We ran r2SCAN meta-GGA on YMg2Ag (space group Cmcm) and found that its elastic constant (C11) is 64.9 GPa, its elastic constant (C12) is 59.1 GPa, its elastic constant (C13) is 49.5 GPa, its elastic constant (C22) is 76.8 GPa, its elastic constant (C23) is 33.6 GPa and its elastic constant (C33) is 74.6 GPa.
When Y2PdPtAl4 intermetallic (space group No. 38) is calculated with r2SCAN meta-GGA, the elastic constant (C44) is 50.2 GPa, the elastic constant (C55) is 63.1 GPa and the elastic constant (C66) is 95.8 GPa.
When Mn2RuSi (manganese ruthenium silicide) (space group No. 216) is calculated with r2SCAN meta-GGA, the elastic constant (C11) is 173 GPa, the elastic constant (C12) is 138 GPa and the elastic constant (C44) is 122 GPa.
When Sr3Co4Ga4 intermetallic (space group No. 217) is calculated with r2SCAN meta-GGA, the elastic constant (C11) is 117 GPa, the elastic constant (C12) is 38.0 GPa and the elastic constant (C44) is 36.4 GPa.
When LaSc2MgPd4 intermetallic (space group No. 166) is calculated with r2SCAN meta-GGA, the elastic constant (C11) is 135 GPa, the elastic constant (C12) is 75.7 GPa, the elastic constant (C13) is 66.9 GPa, the elastic constant (C33) is 77.3 GPa, the elastic constant (C44) is 32.3 GPa and the elastic constant (C14) is -0.3 GPa.
We ran r2SCAN meta-GGA on TaRhIr intermetallic (space group No. 194) and found that its elastic constant (C11) is 491 GPa, its elastic constant (C12) is 266 GPa, its elastic constant (C13) is 161 GPa, its elastic constant (C33) is 521 GPa and its elastic constant (C44) is 79.6 GPa.
We ran r2SCAN meta-GGA on MgCdS2 (magnesium cadmium sulfide) (space group No. 1) and found that its elastic constant (C44) is 24.6 GPa, its elastic constant (C55) is 10.4 GPa, its elastic constant (C66) is 19.0 GPa, its elastic constant (C14) is 0.1 GPa, its elastic constant (C15) is -0.4 GPa and its elastic constant (C16) is -0.1 GPa.
We ran r2SCAN meta-GGA on Sm2EuBeO5 (samarium europium beryllium oxide) (space group No. 14) and found that its elastic constant (C44) is 66.4 GPa, its elastic constant (C55) is 84.0 GPa, its elastic constant (C66) is 95.0 GPa, its elastic constant (C15) is 1.2 GPa, its elastic constant (C25) is 5.3 GPa and its elastic constant (C35) is 5.9 GPa.
When HfNiRhCu (space group Pmmm) is calculated with r2SCAN meta-GGA, the elastic constant (C11) is 284 GPa, the elastic constant (C12) is 160 GPa, the elastic constant (C13) is 158 GPa, the elastic constant (C22) is 292 GPa, the elastic constant (C23) is 140 GPa and the elastic constant (C33) is 269 GPa.
We ran r2SCAN meta-GGA on LaZn2GeN (space group No. 63) and found that its elastic constant (C11) is 199 GPa, its elastic constant (C12) is 47.3 GPa, its elastic constant (C13) is 81.1 GPa, its elastic constant (C22) is 179 GPa, its elastic constant (C23) is 67.5 GPa and its elastic constant (C33) is 148 GPa.
We ran r2SCAN meta-GGA on LaMgAg intermetallic (space group No. 189) and found that its elastic constant (C11) is 63.7 GPa, its elastic constant (C12) is 35.7 GPa, its elastic constant (C13) is 48.0 GPa, its elastic constant (C33) is 61.4 GPa and its elastic constant (C44) is 21.7 GPa.
When MgMnSnO4 (space group Imma) is calculated with r²SCAN+U, the elastic constant (C11) is 207 GPa, the elastic constant (C12) is 81.4 GPa, the elastic constant (C13) is 115 GPa, the elastic constant (C22) is 286 GPa, the elastic constant (C23) is 118 GPa and the elastic constant (C33) is 196 GPa.
We ran r2SCAN meta-GGA on Ca2PdF6 (space group Cmce) and found that its elastic constant (C44) is 38.2 GPa, its elastic constant (C55) is 35.7 GPa and its elastic constant (C66) is 36.1 GPa.
We ran r2SCAN meta-GGA on TlCr3S5 (thallium chromium sulfide) (space group No. 12) and found that its elastic constant (C44) is 45.0 GPa, its elastic constant (C55) is 33.2 GPa, its elastic constant (C66) is 27.9 GPa, its elastic constant (C15) is -4.0 GPa, its elastic constant (C25) is 4.1 GPa and its elastic constant (C35) is -1.7 GPa.
When MnTa6C3S6 (space group No. 12) is calculated with r2SCAN meta-GGA, the elastic constant (C11) is 279 GPa, the elastic constant (C12) is 73.5 GPa, the elastic constant (C13) is 46.6 GPa, the elastic constant (C22) is 280 GPa, the elastic constant (C23) is 46.3 GPa and the elastic constant (C33) is 132 GPa.
When inverse weberite ZnFeF5·2H2O is calculated with r²SCAN+U, the elastic constant (C11) is 150 GPa, the elastic constant (C12) is 52.4 GPa, the elastic constant (C13) is 40.6 GPa, the elastic constant (C22) is 100 GPa, the elastic constant (C23) is 40.5 GPa and the elastic constant (C33) is 74.4 GPa.
When C14H14CuN4O6 (space group No. 2) is calculated with r²SCAN+rVV10, the elastic constant (C45) is -1.6 GPa, the elastic constant (C46) is -3.1 GPa and the elastic constant (C56) is -2.4 GPa.
When Mg8IrSn2 (space group Immm) is calculated with r2SCAN meta-GGA, the elastic constant (C44) is 26.1 GPa, the elastic constant (C55) is 14.9 GPa and the elastic constant (C66) is 50.4 GPa.
We ran r2SCAN meta-GGA on CaMg9Ag3 (space group C2/m) and found that its elastic constant (C44) is 38.5 GPa, its elastic constant (C55) is 16.0 GPa, its elastic constant (C66) is 20.3 GPa, its elastic constant (C15) is 0.4 GPa, its elastic constant (C25) is -5.4 GPa and its elastic constant (C35) is 0.2 GPa.
When V4AuZnC2 (vanadium gold zinc carbide) (space group No. 187) is calculated with r2SCAN meta-GGA, the elastic constant (C11) is 351 GPa, the elastic constant (C12) is 97.7 GPa, the elastic constant (C13) is 118 GPa, the elastic constant (C33) is 315 GPa and the elastic constant (C44) is 89.0 GPa.
When CuMnV4O12 (copper manganese vanadium oxide) (space group No. 5) is calculated with r²SCAN+U, the elastic constant (C44) is 24.1 GPa, the elastic constant (C55) is 29.4 GPa, the elastic constant (C66) is 38.0 GPa, the elastic constant (C15) is -7.2 GPa, the elastic constant (C25) is -7.5 GPa and the elastic constant (C35) is -6.0 GPa.
When Rb(H2SO4)(HSO4) (space group No. 14) is calculated with r2SCAN meta-GGA, the elastic constant (C46) is -0.4 GPa.
We ran r2SCAN meta-GGA on HfTi2Mo intermetallic (space group No. 71) and found that its elastic constant (C44) is 57.5 GPa, its elastic constant (C55) is 58.7 GPa and its elastic constant (C66) is 54.1 GPa.
We ran r2SCAN meta-GGA on ZrRhIn intermetallic (space group No. 189) and found that its elastic constant (C11) is 191 GPa, its elastic constant (C12) is 140 GPa, its elastic constant (C13) is 135 GPa, its elastic constant (C33) is 125 GPa and its elastic constant (C44) is 70.9 GPa.
We ran r2SCAN meta-GGA on ScHf3C2S2 (space group No. 156) and found that its elastic constant (C11) is 330 GPa, its elastic constant (C12) is 83.0 GPa, its elastic constant (C13) is 90.2 GPa, its elastic constant (C33) is 333 GPa, its elastic constant (C44) is 134 GPa and its elastic constant (C14) is 2.7 GPa.
We ran r²SCAN+U on La2CoCrO6 (lanthanum cobalt chromium oxide) (space group No. 14) and found that its elastic constant (C46) is 3.3 GPa.
We ran r²SCAN+U on ZnIn2VO6 (zinc indium vanadium oxide) (space group No. 1) and found that its elastic constant (C44) is 60.4 GPa, its elastic constant (C55) is 48.0 GPa, its elastic constant (C66) is 81.6 GPa, its elastic constant (C14) is 10.7 GPa, its elastic constant (C15) is 20.9 GPa and its elastic constant (C16) is -1.2 GPa.
We ran r2SCAN meta-GGA on WFePd4 intermetallic (space group No. 123) and found that its elastic constant (C11) is 353 GPa, its elastic constant (C12) is 106 GPa, its elastic constant (C13) is 152 GPa, its elastic constant (C33) is 284 GPa, its elastic constant (C44) is 97.4 GPa and its elastic constant (C66) is 40.4 GPa.
When K4Bi2O5 (space group P-1) is calculated with r2SCAN meta-GGA, the elastic constant (C44) is 18.8 GPa, the elastic constant (C55) is 17.8 GPa, the elastic constant (C66) is 14.6 GPa, the elastic constant (C14) is -0.2 GPa, the elastic constant (C15) is 1.0 GPa and the elastic constant (C16) is 0.7 GPa.
We ran r2SCAN meta-GGA on Cu2GaAsSe4 (space group No. 121) (remark: elastically unstable) and found that its elastic constant (C11) is 78.9 GPa, its elastic constant (C12) is 60.1 GPa, its elastic constant (C13) is 55.2 GPa, its elastic constant (C33) is 80.4 GPa, its elastic constant (C44) is -13.1 GPa and its elastic constant (C66) is 0.1 GPa.
We ran r2SCAN meta-GGA on ScHf3N2 (scandium hafnium nitride) (space group No. 164) and found that its elastic constant (C11) is 320 GPa, its elastic constant (C12) is 47.7 GPa, its elastic constant (C13) is 93.9 GPa, its elastic constant (C33) is 316 GPa, its elastic constant (C44) is 44.6 GPa and its elastic constant (C14) is 35.0 GPa.
We ran r2SCAN meta-GGA on Pd2Pt4Cu intermetallic (space group No. 12) and found that its elastic constant (C46) is 6.2 GPa.